Calculated properties

crystal & symmetry & system & functional & remark & result \\
\hline
wurtzite AlN with Er on 50% of the cation sites & - & stress-free, one quasi-random Al24Er24N48 cell, lowest unconstrained path found for polarization reversal in 48 formula units & HSE06 on r2SCAN+rVV10 geometries & not checked against measurements & barrier height for polarization switching 35.5 meV per formula unit \\
amorphous InGaZnO4 & - & In atom (bonded to 5 O; 3.40 Å from the defect) at an O vacancy (charge 0; the missing O was bonded to 1 In, 1 Ga and 1 Zn; nearest metals Ga at 1.7 Å, Zn at 1.8 Å, In at 2.4 Å, Zn at 3.2 Å and In at 3.4 Å) & DFT-r2SCAN & not checked against measurements; a learned potential made the glass; with the core hole its sign may differ & initial-state chemical shift of the In 1s binding energy from its mean in the defect-free film 0.00 eV; In 1s binding energy shift without final-state effects, relative to the same atom in the absence of the defect 0.10 eV \\
gaseous SnH3(NiPr2) & - & name: (diisopropylamido)trihydridotin & binary-encounter-Bethe (BEB) theory on Hartree-Fock orbitals with an ωB97M-V threshold & not checked against measurements & Maxwellian EII rate coefficient at kT_e = 2 eV 7.1e-16 m³/s; Maxwellian EII rate coefficient at kT_e = 3 eV 4.9e-15 m³/s; Maxwellian EII rate coefficient at kT_e = 5 eV 3e-14 m³/s; Maxwellian EII rate coefficient at kT_e = 10 eV 1.6e-13 m³/s \\
Ti(0001) at a terrace loading of 3.4 F/nm² & - & etch step *TiF2 + *F → TiF3(g) (the Ti is an adatom, and takes F from the terrace), surface area of 1.19 nm² per cell & r2SCAN+rVV10 & r2SCAN+rVV10's magnetism here may be an artefact; the open-shell product is less sure & zero-point vibrational energy correction to the reaction energy, final state the separated products -0.05 eV \\
H/Si(111) at a coverage of one H on each first-layer Si & - & reaction Si-H* + SiCl4 → Si-SiCl3* + HCl (ligand exchange on a hydrogen-ended surface), in-plane supercell area of 1.15 nm² & r2SCAN+rVV10 & - & length of the new Si-Si bond in the product 2.36 Å \\
wurtzite GaN with Sc on 25% of the cation sites & - & (0001) film at 0% biaxial strain, one quasi-random Ga36Sc12N48 cell, single domain & r2SCAN+rVV10 & not checked against measurements & piezoelectric coefficient e33 1.52 C/m²; piezoelectric coefficient e31 -0.53 C/m²; piezoelectric coefficient e15 -0.27 C/m²; effective piezoelectric stress coefficient e31,f of a clamped film -1.21 C/m² \\
gaseous Ir(O)H⁻ & - & doublet, anion of: hydridooxoiridium & PBE0-D3(BJ)//ωB97X-D3(BJ) & - & electronic spin-state splitting E_quartet − E_doublet 0.47 eV \\
α-cristobalite SiO2(101) with 4.9 single silanols per nm² & - & Cl atom (in C2H5Cl2HfO2; bonded to Hf; one of 2 alike) of the adsorbed product of the step O-HfCl3* + glycol → O-HfCl2(OCH2CH2OH)* + HCl (earlier: HfCl4 binds at O-H and loses Cl as HCl), coverage 0.61 per nm² & PBEsol ΔSCF on r2SCAN+rVV10 geometries & its lab check passed, but had no case like this; the product may have lower forms & Cl 2p3/2 XPS binding energy referred to the vacuum level of the surface before adsorption and calibrated to a single measured peak 204.62 eV \\
amorphous In-Ga-Zn oxide (In:Ga:Zn = 1:3:2) & - & O atom (bonded to 2 In and 2 Zn; 2.86 Å from the defect) at an O vacancy holding one H (charge -1; as H on metal; the missing O was bonded to 1 In, 1 Ga and 1 Zn; nearest metals Zn at 1.8 Å, In at 2.3 Å, Ga at 2.8 Å, Zn at 3.2 Å and Ga at 3.5 Å) & DFT-r2SCAN & not checked against measurements; a learned potential made the glass; metals trap two of the electrons, and in HSE06 such forms are almost never as stable as charge +1; includes a lasting rearrangement of the glass; without the cell's charged background, about 0.2 eV higher per unit of positive charge; with the core hole its sign may differ & initial-state chemical shift of the O 1s binding energy from its mean in the defect-free film 0.04 eV; O 1s binding energy shift without final-state effects, relative to the same atom in the absence of the defect -0.12 eV \\
aqueous cleavage of the Si-N bond of SiF3-N(SiH3)2 (a cluster model of silicon nitride) by water (helped by NH4⁺) & - & associative pathway, 3 additional explicit waters, etchant concentration 1 mol/L & ωB97M-V/SMD//B3LYP-D4 & this method missed its lab check; ωB97M-V's Si-N barriers are far below those from measured etch rates & Gibbs free energy barrier at 25 °C (largest rise from the reactants or any preceding minimum) 39.9 kJ/mol; log10 of the Eyring rate constant per bond (s⁻¹) at 25 °C and 1 M etchant 5.8; base-10 logarithm of the second-order rate constant per bond in L/(mol·s) from the Eyring equation at 25 °C and infinite dilution 5.8 \\
amorphous phase of In-Ga-Zn-O with 4:2:3 cation stoichiometry & - & In atom (bonded to 5 O; 2.98 Å from the defect) at interstitial H (charge +1; as a hydroxyl; nearest metals In at 2.6 Å, In at 2.6 Å, In at 2.7 Å, Ga at 2.8 Å and In at 3.0 Å) & LAK on r2SCAN geometries & such values missed their lab check, which had only other elements; a learned potential made the glass & ¹¹⁵In quadrupolar coupling constant C_Q 144 MHz \\
amorphous Al2O3 surface with an OH density of 7.2 nm⁻² & - & reaction C5HF6O2* + H* → Hhfac at a full inhibitor layer of hexafluoroacetylacetone (enol) (bound by Hhfac + OH* → C5HO2F6* + H2O; 2.7 per nm²), A = 1.11 nm² per cell & transition-state theory on rev-vdW-DF2//r2SCAN+rVV10 & r2SCAN+rVV10 missed its lab check on layers' densities and losses; one patch of a glass that a learned potential made; the slab has a lower form & Arrhenius activation energy E_a,f of the forward step, T = 250 °C 0.96 eV; log10 of the forward rate constant in s⁻¹ at 250 °C 4.1; log10(k_rev/s⁻¹) at 250 °C 12.4 \\
N2H4 on O-precovered Mo(110) (10.7 O/nm²) & - & in-plane cell area 1.12 nm² & optB88-vdW//rev-vdW-DF2 & the same calculation in rev-vdW-DF2 missed its lab check on clean surfaces; the layer has a lower arrangement that the search missed & adsorption energy (negative values indicate binding) -1.96 eV; shift in adsorption energy vs. the clean surface (positive if weaker) -0.25 eV \\
NiBi2 & C2/m & r²SCAN geometry, b < c < a setting & DFT-HSE06 & - & resistivity times electron mean free path (same λ for all states, from the directional mean of the conductivity) 17.1 ×10⁻¹⁶ Ω m² \\
wurtzite-structure AlN with 6.25% cation-site occupancy by zirconium and 2.08% charge-compensating metal-site vacancies & - & (0001) film, biaxial strain ε = +1%, one quasi-random cation arrangement in an Al44Zr3N48 cell & r2SCAN+rVV10 & - & ECN(Al) 4.0; average length of bonds to Al 1.901 Å; ECN(Zr) 4.0; average length of bonds to Zr 2.067 Å; ECN(N) 3.9; average length of bonds to N 1.907 Å \\
the aqueous equilibrium [In(H2O)6]³⁺ + C3H3N2⁻ ⇌ [In(C3H4N2)(OH)(H2O)4]²⁺ + H2O & - & ligand, in any protonation state: imidazole & r2SCAN-D4/SMD//B3LYP-D4 with no outer waters & the same calculation in ωB97M-V/SMD missed its lab check; the method's mean absolute error on like measurements is 8.8 log units & log10 of the stability constant at 25 °C 24.7 \\
gas-phase dissociation Mo(NtBu)F⁻ → MoF⁻ + NtBu & - & - & ωB97M-V//ωB97X-D3(BJ) & not checked against measurements; a ground state's spin is unsure & ΔE_diss(0 K) 5.01 eV \\
amorphous Ga2O3 & - & Ga atom (bonded to 5 O; 3.24 Å from the defect) at interstitial H (charge -1; as H on metal; nearest metals Ga at 1.6 Å, Ga at 1.7 Å, Ga at 2.5 Å, Ga at 2.6 Å and Ga at 3.2 Å) & HSE06 on r2SCAN geometries & such values missed their lab check; a learned potential made the glass; usually not the lowest form at this charge & ⁷¹Ga NMR quadrupolar coupling parameter C_Q -9.9 MHz \\
SiHCl3 adsorbed on the (110) facet of Mo3Si with Si as the terminating layer & - & - & rev-vdW-DF2 & - & change in zero-point energy upon adsorption -0.01 eV; q_ads (Bader) -0.04 e; work-function difference between the surface with and without the adsorbate, one adsorbate per 1.35 nm² -0.12 eV; highest harmonic vibrational frequency of the adsorbate 2075 cm-1 \\
2H-AlN & - & V_{N} defect, charge 0, spin 1/2, about Cs symmetry, nucleus: N with 4 Al at 1.88 to 1.89 Å, 1.88 Å from the atom with the most spin & DD-PBE0 on HSE06 geometries & - & ¹⁴N Fermi contact hyperfine constant 25.2 MHz; ¹⁴N anisotropic hyperfine constant b (A∥ = a + 2b) 2.68 MHz; e²Qq/h (¹⁴N) -0.10 MHz; net spin within the atom's Voronoi cell 0.059 electrons \\
Ti(CH3)2Cp2 adsorbed on Si-terminated TiSi(210) (axes b < c < a) & - & - & RPBE//rev-vdW-DF2 & the same calculation in rev-vdW-DF2 missed its lab check & adsorption energy (negative values indicate binding) 0.20 eV; formation energy relative to Ti(s), CH4(g) and H2(g) 13.53 eV \\
AgCl(100) & - & reaction Ag* + Cl* + CF3COOH(g) → Ag(CF3COO)* + HCl(g) at a top Ag atom (originally bonded to 4 Cl), 1.81 nm² cell & rev-vdW-DF2//r2SCAN+rVV10 & not checked against measurements; the whole slab distorted, so it may not be the real surface & ΔE_rxn for the ligand-uptake step 0.52 eV \\
monoclinic HfO2 & P21/c & Ni on Hf's site, charge -2, spin 1, about C1 symmetry, nucleus: O with 2 Hf at 1.99 to 2.01 Å and 1 Ni at 2.05 Å, 2.05 Å from the atom with the most spin & DFT-HSE06 & the sign means little, as η is near 1 & electric quadrupole interaction constant eQV_zz/h of O-17 -0.84 MHz; nuclear quadrupole coupling asymmetry η 0.96 \\
amorphous phase of In-Ga-Zn-O with 2:2:1 cation stoichiometry & - & 10 non-hydroxyl O atoms (those within 4 Å of the defect) at interstitial H (charge -1; as a hydroxyl; nearest metals Zn at 2.6 Å, In at 2.7 Å, In at 2.8 Å, In at 3.0 Å and Ga at 3.2 Å) & DFT-r2SCAN & not checked against measurements; a learned potential made the glass; metals trap two of the electrons, and in HSE06 such forms are almost never as stable as charge +1; includes a lasting rearrangement of the glass; without the cell's charged background, about 0.2 eV higher per unit of positive charge & average initial-state O 1s core-level binding energy shift relative to the same atoms in the defect-free structure -0.30 eV \\
pristine Ru(0001) & - & reaction Ru(cymene)(chd) → C16H21Ru* + H* (by C-H scission; Ru(cymene)(chd) = (1,3-cyclohexadiene)(p-cymene)ruthenium) at a full inhibitor layer of bis(dimethylamino)dimethylsilane (bound by SiMe2(NMe2)2 → SiC6H17N2* + ½ H2; 1.9 per nm²), A = 1.57 nm² per cell & r2SCAN+rVV10 & not checked against measurements; the inhibitors move aside, over an unknown barrier & final-state energy with products adsorbed, relative to reactants at infinite separation 0.46 eV \\
gas-phase dissociative ionization e⁻ + CH2(SiMe3)2 → (CH3)3SiCHSi(CH3)3⁺ (rearranged) + H + 2 e⁻ & - & parent molecule: bis(trimethylsilyl)methane & CCSD(T)//ωB97X-D3(BJ) & not checked against measurements & thermochemical onset at 0 K 10.35 eV \\
t-phase HfO2 (P42/nmc) with 6.25% Sc (cation-site basis) and 1.56% compensating O vacancies (O-site basis) & - & zero stress, one Hf30Sc2O63 special quasirandom structure (SQS) & r2SCAN+rVV10 & this method missed its lab check; functionals disagree widely & mean strain-clamped static permittivity, electronic plus ionic 66.7; smallest principal value of ε_r^S (static) 18.1; median principal value of the static relative permittivity tensor, constant strain 86.5; maximum principal static dielectric constant, strain-clamped 95.6 \\
the reaction TiF4* → TiF3* + F* on Si-terminated C54-TiSi2(111) & - & - & harmonic transition-state theory on rev-vdW-DF2 & this method missed its lab check on barriers; an earlier saddle may be higher & log10 of the rate constant of the forward reaction in s⁻¹ at 200 °C 9.8; log10 of the rate constant of the forward reaction in s⁻¹ at 300 °C 10.1; log10 of the rate constant of the forward reaction in s⁻¹ at 400 °C 10.3; log10 k_b (s⁻¹ per site, unit coverages) at 300 °C 8.8; base-10 logarithm of the reactive sticking coefficient at 300 °C -3.2 \\
rock-salt ZrN & Fm-3m & (111) top surface, current in that plane and perpendicular to [10-1], single crystal with fully diffuse surfaces & r2SCAN + a Boltzmann size-effect model & not checked against measurements; its bulk resistivity comes from a calculation that missed its lab check; the phonons aren't converged & resistivity of a 5 nm wide square wire at 295 K 27.5 micro-ohm cm; resistivity of a 10 nm wide square wire at 295 K 20.5 micro-ohm cm; resistivity of a 20 nm wide square wire at 295 K 17.1 micro-ohm cm \\
monoclinic ZrO2 & P2_1/c & N_{O} defect, defect charge -1, O site with CN = 4, C1 point symmetry & PBEsol at r2SCAN's lattice & - & average N–Zr bond length over 4 bonds to the defect N 2.152 Å \\
TiN(001)/m-HfO2(010)/TiN(001) (+3.7 O/nm²) & - & O atom (bonded to 1 Nb at 1.94 Å and 2 Hf at 2.05 to 2.24 Å; bonded to the added Nb; 4.3 Å into the monoclinic HfO2(010) from the electrode's outer plane) at Nb on Hf's site (2.9 Å into the monoclinic HfO2(010) from the electrode's outer plane) in a stack & PBEsol ΔSCF on r2SCAN geometries & atoms' shifts narrowly missed their lab check; one small model of the interface; the oxide's binding energies are probably too high & Fermi-level-referenced O 1s binding energy (calibrated with one measured line) 530.62 eV \\
gaseous WOF4(AsH3)⁺ & - & doublet, cation of: (arsine)tetrafluorooxotungsten & ωB97X-D3(BJ) & - & Hirshfeld charge of the tungsten atom 1.04 e; Hirshfeld charge of the oxygen atom -0.21 e; min. signed Hirshfeld charge on one F atom -0.19 e; most positive Hirshfeld charge on a single F atom -0.14 e; Hirshfeld charge on the arsine ligand 0.83 e; spin population (Hirshfeld) of the tungsten atom 0.01 \\